First-principles data

Calculations on a (110) slab of ThPdSn (space group F-43m, cubic) (14.2 Å film) with HSE06 yield an electron affinity of 3.27 eV. With PBE+D3(BJ), we obtain for the (111) surface of cubic Ag2O (space group Pn-3m) (5.6 Å film) an electron affinity of 4.56 eV.